Calculated properties

| Formula | System | Functional | Remark | Result |
|---|---|---|---|---|
| gas-phase ligand-exchange reaction RhF6 + TiCl4 → RhClF5 + TiCl3F | - | PW6B95-D3(BJ)//ωB97X-D3(BJ) | not checked against measurements | ΔH_rxn at 298 K -68.2 kJ/mol |
| the gas-phase oxidative addition Rh(C2H4)2(acac) + N2H4 → Rh(C2H4)2(acac)(NH2)2 | acac: acetylacetonate | r2SCAN-D4//ωB97X-D3(BJ) | the same calculation in ωB97M-V missed its lab check on transition metals' reaction enthalpies | ΔH_rxn at 298 K -2.5 kJ/mol |
| gas-phase ligand-exchange reaction WO2Cl2 + AlH(CH3)2 → WH(O)2Cl + Al(CH3)2Cl | - | r2SCAN-D4//ωB97X-D3(BJ) | not checked against measurements | ΔH_rxn at 298 K -37.9 kJ/mol |
| gas-phase reaction W(NH2)Cl4 + NH3 → W(NH2)2Cl3 + HCl | - | PBE0-D3(BJ)//ωB97X-D3(BJ) | the same calculation in ωB97M-V missed its lab check on transition metals' reaction enthalpies; strong spin-orbit coupling is left out | ΔH_rxn at 298 K 17.1 kJ/mol |
| gas-phase ligand-exchange reaction Mo(CH3)Cl3 + Al(CH3)3 → Mo(CH3)2Cl2 + Al(CH3)2Cl | - | PW6B95-D3(BJ)//ωB97X-D3(BJ) | not checked against measurements | ΔH_rxn at 298 K -39.7 kJ/mol |
| gas-phase ligand-exchange reaction IrCl(CO)3 + SiH2Cl2 → IrH(CO)3 + SiHCl3 | - | PBE0-D3(BJ)//ωB97X-D3(BJ) | not checked against measurements | ΔH_rxn at 298 K -26.9 kJ/mol |
| gas-phase ligand-exchange reaction Al(C2H5)3 + SiCl(CH3)3 → Al(C2H5)2Cl + Si(CH2CH3)(CH3)3 | - | r2SCAN-D4//ωB97X-D3(BJ) | not checked against measurements | ΔH_rxn at 298 K -68.0 kJ/mol |
| gas-phase reaction RhHCl2 + H2 → RhH2Cl + HCl | - | PW6B95-D3(BJ)//ωB97X-D3(BJ) | the same calculation in ωB97M-V missed its lab check on transition metals' reaction enthalpies | ΔH_rxn at 298 K 23.0 kJ/mol |
| the gas-phase protolysis RuCl4 + (CH3)2NNH2 → Ru(CH3N(CH3)NH)Cl3 + HCl | - | CCSD(T)//ωB97X-D3(BJ) | the same calculation in ωB97M-V missed its lab check on transition metals' reaction enthalpies; a ground state's spin is unsure | ΔH_rxn at 298 K -85.5 kJ/mol |
| gas-phase reaction TaBr4I + HI → TaBr3I2 + HBr | - | r2SCAN-D4//ωB97X-D3(BJ) | the same calculation in ωB97M-V missed its lab check on transition metals' reaction enthalpies | ΔH_rxn at 298 K 12.7 kJ/mol |
| GaF3 + CH3C(O)OH → Ga(CH3C(O)O)F2 + HF (protonolysis, gas phase) | - | CCSD(T)//ωB97X-D3(BJ) | - | ΔH_rxn at 298 K -67.5 kJ/mol |
| the gas-phase ligand exchange Rh(CH2CHCH2)(CO)2 + In(CH3)3 → Rh(CH3)(CO)2 + In(CH2CHCH2)(CH3)2 | - | r2SCAN-D4//ωB97X-D3(BJ) | not checked against measurements | ΔH_rxn at 298 K 157.2 kJ/mol |
| gas-phase ligand-exchange reaction TiF4 + In(CH3)3 → Ti(CH3)F3 + In(CH3)2F | - | ωB97M-V//ωB97X-D3(BJ) | not checked against measurements | ΔH_rxn at 298 K 65.6 kJ/mol; ΔG of reaction at 100 °C and 1 bar 61.6 kJ/mol; ΔG of reaction at 200 °C and 1 bar 60.2 kJ/mol; ΔG of reaction at 300 °C and 1 bar 58.7 kJ/mol; ΔG of reaction at 400 °C and 1 bar 57.2 kJ/mol |
| gas-phase ligand-exchange reaction WH2Br3 + SiH4 → WH3Br2 + SiH3Br | - | PW6B95-D3(BJ)//ωB97X-D3(BJ) | not checked against measurements; strong spin-orbit coupling is left out | ΔH_rxn at 298 K 37.9 kJ/mol |
| gas-phase ligand exchange Ti(CH3)2Cp2 + BH3 → TiH(CH3)Cp2 + BH2CH3 | - | PW6B95-D3(BJ)//ωB97X-D3(BJ) | not checked against measurements | ΔH_rxn at 298 K -45.2 kJ/mol |
| gas-phase ligand-exchange reaction MoH(O)2Br + AlH3 → MoH2(O)2 + AlH2Br | - | r2SCAN-D4//ωB97X-D3(BJ) | not checked against measurements | ΔH_rxn at 298 K -3.1 kJ/mol |
| the gas-phase abstraction Rh(Me-amd)(CO)2 + F → Rh(CH3NC(CH2)NCH3)(CO)2 + HF | Me-amd: N,N'-dimethylacetamidinate | r2SCAN-D4//ωB97X-D3(BJ) | the same calculation in ωB97M-V missed its lab check on transition metals' reaction enthalpies | ΔH_rxn at 298 K -177.6 kJ/mol |
| gas-phase ligand-exchange reaction RhCl3 + SiH(CH3)3 → RhHCl2 + SiCl(CH3)3 | - | PW6B95-D3(BJ)//ωB97X-D3(BJ) | not checked against measurements; a ground state's spin is unsure | ΔH_rxn at 298 K -129.8 kJ/mol |
| gas-phase ligand-exchange reaction TiH2Br2 + BH3 → TiH3Br + BH2Br | - | PW6B95-D3(BJ)//ωB97X-D3(BJ) | not checked against measurements | ΔH_rxn at 298 K 118.8 kJ/mol |
| gas-phase ligand-exchange reaction NbH3Cl2 + SiH4 → NbH4Cl + SiH3Cl | - | PW6B95-D3(BJ)//ωB97X-D3(BJ) | not checked against measurements | ΔH_rxn at 298 K 126.1 kJ/mol |
| gas-phase oxidative addition of CH3CH2I to RuCl2(CO)2 to form Ru(C2H5)Cl2I(CO)2 | - | CCSD(T)//ωB97X-D3(BJ) | the same calculation in ωB97M-V missed its lab check on transition metals' reaction enthalpies; a species has a lower, rearranged form | ΔH_rxn at 298 K -33.1 kJ/mol |
| gas-phase reaction WBr2F3 + HF → WBrF4 + HBr | - | PW6B95-D3(BJ)//ωB97X-D3(BJ) | the same calculation in ωB97M-V missed its lab check on transition metals' reaction enthalpies; strong spin-orbit coupling is left out | ΔH_rxn at 298 K -3.0 kJ/mol |
| bimolecular gas-phase abstraction step F + GeH4 → GeH3 + HF | - | ωB97M-V//ωB97X-D3(BJ) | - | ΔH_rxn at 298 K -205.9 kJ/mol; ΔG of reaction at 100 °C and 1 bar -216.2 kJ/mol; ΔG of reaction at 200 °C and 1 bar -219.0 kJ/mol; ΔG of reaction at 300 °C and 1 bar -221.8 kJ/mol; ΔG of reaction at 400 °C and 1 bar -224.5 kJ/mol |
| gas-phase oxidative addition of SiHCl3 to Ni(CO)3 to form NiH(SiCl3)(CO)3 | - | r2SCAN-D4//ωB97X-D3(BJ) | the same calculation in ωB97M-V missed its lab check on transition metals' reaction enthalpies; the bond is only partly broken in the product | ΔH_rxn at 298 K -39.0 kJ/mol |
| the gas-phase ligand exchange Al(C2H5)Cl2 + Zn(C2H5)2 → Al(C2H5)2Cl + Zn(C2H5)Cl | - | PBE0-D3(BJ)//ωB97X-D3(BJ) | not checked against measurements | ΔH_rxn at 298 K -6.6 kJ/mol |
| gas-phase ligand-exchange reaction WH(O)2Cl + BH3 → WH2(O)2 + BH2Cl | - | PW6B95-D3(BJ)//ωB97X-D3(BJ) | not checked against measurements | ΔH_rxn at 298 K 53.0 kJ/mol |
| insertion GeH4(g) + SiF2(g) → GeH3SiHF2(g) | - | PW6B95-D3(BJ)//ωB97X-D3(BJ) | - | ΔH_rxn at 298 K -132.7 kJ/mol |
| gas-phase oxidative addition Rh(EtCp)(CO) + H2O → RhH(EtCp)(OH)(CO) | - | ωB97M-V//ωB97X-D3(BJ) | this method missed its lab check on transition metals' reaction enthalpies | ΔH_rxn at 298 K -49.0 kJ/mol; ΔG of reaction at 100 °C and 1 bar 9.5 kJ/mol; ΔG of reaction at 200 °C and 1 bar 25.4 kJ/mol; ΔG of reaction at 300 °C and 1 bar 41.2 kJ/mol; ΔG of reaction at 400 °C and 1 bar 56.9 kJ/mol |
| gas-phase ligand-exchange reaction GeCl3CH2CH3 + Zn(C2H5)2 → GeCl2(CH2CH3)2 + Zn(C2H5)Cl | - | CCSD(T)//ωB97X-D3(BJ) | not checked against measurements | ΔH_rxn at 298 K -102.8 kJ/mol |
| the gas-phase ligand exchange Rh(C2H5)Cl2 + Zn(C2H5)2 → Rh(C2H5)2Cl + Zn(C2H5)Cl | - | PBE0-D3(BJ)//ωB97X-D3(BJ) | not checked against measurements; a ground state's spin is unsure | ΔH_rxn at 298 K -140.6 kJ/mol |
| gas-phase ligand-exchange reaction RuCl4 + GeH4 → RuHCl3 + GeH3Cl | - | ωB97M-V//ωB97X-D3(BJ) | not checked against measurements; a ground state's spin is unsure | ΔH_rxn at 298 K -52.1 kJ/mol; ΔG of reaction at 100 °C and 1 bar -61.4 kJ/mol; ΔG of reaction at 200 °C and 1 bar -64.4 kJ/mol; ΔG of reaction at 300 °C and 1 bar -67.5 kJ/mol; ΔG of reaction at 400 °C and 1 bar -70.6 kJ/mol |
| homogeneous gas-phase silylation step PtCl2(CO)2 + Si2Cl6 → Pt(SiCl3)Cl(CO)2 + SiCl4 | - | ωB97M-V//ωB97X-D3(BJ) | not checked against measurements | ΔH_rxn at 298 K -134.4 kJ/mol; ΔG of reaction at 100 °C and 1 bar -131.4 kJ/mol; ΔG of reaction at 200 °C and 1 bar -130.7 kJ/mol; ΔG of reaction at 300 °C and 1 bar -130.1 kJ/mol; ΔG of reaction at 400 °C and 1 bar -129.5 kJ/mol |